When Mg3V2O8 in Cmce is calculated with Boltzmann equation in the hybrid HSE06, the relative coherence contribution to the lattice thermal conductivity at room temperature (BTE, HSE06) is 8.44 %, the κ_ph anisotropy ratio (max/min, 300 K, HSE06-BTE) is 1.21, the lowest principal lattice thermal conductivity (LTC) at room temperature from an HSE06 phonon BTE calculation is 7.19 W/(m·K), the phonon ⟨Γ/ω⟩ at room temperature (HSE06, BTE) is 1.70 % and the directionally averaged HSE06 κ_L at room temperature is 7.74 W/(m·K).
We ran DFT-r2SCAN on Ti4MoSe4 in I4/m, no. 87 and found that its ρ_ph(300 K) along the best-conducting direction (r2SCAN, SOC-corrected where applicable) is 60.04 μΩ-cm.
When FePt4 in I4/m, no. 87 is calculated with DFT-r2SCAN, the absorption length at 30.4 nm (TDDFT) is 9.6 nm, the absorption length at 58.4 nm (TDDFT) is 4.1 nm, the reflectivity at 30.4 nm (TDDFT) is 2.89 % and the reflectivity at 58.4 nm (TDDFT) is 23.4 %.
We ran DFT-r2SCAN on EuB2S4 in P21/c and found that its elastic shear modulus is 29 GPa and its Young's modulus is 72 GPa.